First-principles data

Crystal, System, Method, Remark, Result
non-crystalline InGaZnO4 formed by cooling at 270 kelvin per picosecond, "O atom (neighbours In at 2.05 Å (which has 5 O), In at 2.08 Å (6 O), In at 2.12 Å (6 O); 3.73 Å from the defect) at an O vacancy (charge 0; the missing O was bonded to 2 In and 1 Ga; nearest metals Ga at 1.1 Å, In at 2.0 Å, In at 3.0 Å, Zn at 3.2 Å and In at 3.6 Å)", HSE06 on r²SCAN geometries, such values missed their lab check; a learned potential made the glass; includes a lasting rearrangement of the glass, ¹⁷O NMR quadrupolar coupling parameter C_Q 4.21 MHz; EFG asymmetry parameter η 0.40
α-cristobalite SiO2(101) with 2.4 OSiMe3 and 2.4 OH per nm², "band of the antisymmetric C-H stretch of CH3 bonded to Si (24 modes per cell), 1.6 nm² cell", r²SCAN+rVV10, such values missed their lab check in r2SCAN+rVV10; one of several forms of this termination, lowest harmonic frequency in the band 3075 cm-1; highest harmonic normal-mode frequency within the band 3141 cm-1; harmonic vibrational frequency for an electric field normal to the surface 3097 cm-1; harmonic IR band position for light polarized parallel to the surface 3106 cm-1